Calculated properties

Compound, Symmetry, Case, Method, Remark, Result
alpha-Al2O3, -, "Ta substituting for Al, spin-polarized, total moment 0 μB at charge state +2 and 1 μB at charge state +1", HSE06 + one-dimensional multiphonon theory, "from an extrapolated curve; other routes probably dominate; depends on where the coupling is taken; such values missed their lab check badly, and real capture can be far faster", "electron trapping cross-section at 300 K, direct multiphonon mechanism, trap charge +2 before capture 1.4e-22 cm²; electron trapping cross-section at 150 K, direct multiphonon mechanism, trap charge +2 before capture 1.3e-22 cm²; electron trapping cross-section at 450 K, direct multiphonon mechanism, trap charge +2 before capture 4.1e-22 cm²; electron trapping coefficient at 300 K via direct multiphonon emission, trap charge state +2 prior to capture 2.7e-15 cm³/s; E_σ for electron capture near 300 K, initial charge state q = +2 0.04 eV"
HfO2, Pca21, "Mg substituting for Hf, spin-polarized, total moment 1 μB at charge state +1 and 0 μB at charge state 0, not the lowest-energy structure but a metastable one at charge state 0", HISS + one-dimensional multiphonon theory with HSE06 coupling, "the same atoms are lower as another defect; near or past the s-wave limit, so it only shows fast capture; such values missed their lab check badly, and real capture can be far faster", "direct multiphonon-emission cross section for valence-band hole capture at 300 K, q = 0 5.6e-14 cm²"
HfZrO4, Pc, "La on Zr's site next to a vacancy of O, on the O site with 1 Hf + 2 Zr neighbours at a mean 2.11 Å, net spin 1 μB at charge 0 and 0 μB at charge -1", HISS + one-dimensional multiphonon theory with HSE06 coupling, "such values missed their lab check badly, and real capture can be far faster", "electron trapping cross-section at 300 K, direct multiphonon mechanism, trap charge 0 before capture 1.1e-15 cm²"
β-Ga2O3, -, "defect pair of F substituting for O and a Ga vacancy, CN(Ga site) = 4 O at 1.84 Å on average, CN(O site) = 3 Ga at 1.91 Å on average, total moment 3 μ_B in the +1 charge state and 2 μ_B in the 0 charge state, using the metastable structure of the 0 charge state", HISS + one-dimensional multiphonon theory with HSE06 coupling, "the spin is unsure; from an extrapolated curve; other routes probably dominate; such values missed their lab check badly, and real capture can be far faster", "electron trapping cross-section at 300 K, direct multiphonon mechanism, trap charge +1 before capture 2.1e-22 cm²"
β-Si3N4, P63/m, "Al on Si's site next to a vacancy of N, on the N site with 3 Si neighbours at a mean 1.73 Å, net spin 0 μB at charge 0 and 1 μB at charge -1", HISS + one-dimensional multiphonon theory with HSE06 coupling, "from an extrapolated curve; such values missed their lab check badly, and real capture can be far faster", "electron trapping cross-section at 300 K, direct multiphonon mechanism, trap charge 0 before capture 1.2e-18 cm²"
HfSiO4, I41/amd, "Zn substituting for Hf, spin-polarized, total moment 1 μB at charge state +1 and 0 μB at charge state 0", r2SCAN + one-dimensional multiphonon theory with HSE06 coupling, "the same atoms are lower as another defect; the spin is unsure; one charge would lose its carrier to a band; such values missed their lab check badly, and real capture can be far faster", "direct multiphonon-emission cross section for valence-band hole capture at 300 K, q = 0 1.7e-17 cm²"
hexagonal GaN, -, "defect pair of Fe substituting for Ga and a N vacancy, spin-polarized, total moment 5 μB at charge state +3 and 4 μB at charge state +2, not the lowest-energy structure but a metastable one at charge state +3", HISS + one-dimensional multiphonon theory with HSE06 coupling, "the repulsion is overstated; depends on where the coupling is taken; such values missed their lab check badly, and real capture can be far faster", "direct multiphonon-emission cross section for valence-band hole capture at 300 K, q = +2 4e-21 cm²"
cubic GaAs, -, "W interstitial, spin-polarized, total moment 1 μB at charge state +1 and 0 μB at charge state 0", DD-r2SCAN + one-dimensional multiphonon theory with HSE06 coupling, "other routes probably dominate; such values missed their lab check badly, and real capture can be far faster", "electron trapping cross-section at 300 K, direct multiphonon mechanism, trap charge +1 before capture 3.4e-16 cm²"
4H-SiC, -, "defect pair of P substituting for Si and a Si vacancy, on a hexagonal Si lattice site and a quasi-cubic Si lattice site, respectively, total spin moment 1 μB in the -2 charge state and 0 μB in the -3 charge state", DD-r2SCAN + one-dimensional multiphonon theory with HSE06 coupling, "such values missed their lab check badly, and real capture can be far faster", "electron trapping cross-section at 300 K, direct multiphonon mechanism, trap charge -2 before capture 1.6e-20 cm²"
rutile TiO2, -, "Os substituting for Ti, spin-polarized, total moment 3 μB at charge state +1 and 2 μB at charge state 0", HSE06 + one-dimensional multiphonon theory, "the carrier changes its orbital on the way; depends on the cell's size; from an extrapolated curve; other routes probably dominate; such values missed their lab check badly, and real capture can be far faster", "electron trapping cross-section at 300 K, direct multiphonon mechanism, trap charge +1 before capture 5.3e-15 cm²; electron trapping cross-section at 150 K, direct multiphonon mechanism, trap charge +1 before capture 7.6e-15 cm²; electron trapping cross-section at 450 K, direct multiphonon mechanism, trap charge +1 before capture 4.3e-15 cm²; electron trapping coefficient at 300 K via direct multiphonon emission, trap charge state +1 prior to capture 6.6e-08 cm³/s; E_σ for electron capture near 300 K, initial charge state q = +1 -0.01 eV"
InGaZnO4, P2/m, "Li on Zn's site next to a vacancy of In, with its cations ordered, on the In site with 6 O neighbours at a mean 2.19 Å, net spin 1 μB at charge -1 and 2 μB at charge -2, in a metastable form at charge -1", HSE06 + one-dimensional multiphonon theory, "may be a broken-symmetry spin state; one charge is never the lowest (negative U); the carrier's state changes on the way, so the curve is extrapolated; from an extrapolated curve; such values missed their lab check badly, and real capture can be far faster", "electron trapping cross-section at 300 K, direct multiphonon mechanism, trap charge -1 before capture 8.3e-20 cm²; electron trapping cross-section at 150 K, direct multiphonon mechanism, trap charge -1 before capture 5.9e-21 cm²; electron trapping cross-section at 450 K, direct multiphonon mechanism, trap charge -1 before capture 3.7e-19 cm²; electron trapping coefficient at 300 K via direct multiphonon emission, trap charge state -1 prior to capture 1.9e-12 cm³/s"
c-Si, -, "defect pair of B at a substitutional site and a Si self-interstitial, spin-polarized, total moment 0 μB at charge state +1 and 1 μB at charge state 0", HISS + one-dimensional multiphonon theory with HSE06 coupling, "one charge is never the lowest (negative U); the carrier changes its orbital on the way; from an extrapolated curve; other routes probably dominate; such values missed their lab check badly, and real capture can be far faster", "electron trapping cross-section at 300 K, direct multiphonon mechanism, trap charge +1 before capture 2.2e-15 cm²"